{"formula": "TiTeS", "sg": "#8", "xc": "HSE06+D3(BJ)", "remark": "doubtful: the cell and its end members may not have kept one structure", "energy of mixing from TiTe2 and TiS2 in the R3m structure [meV/atom]": -3.331}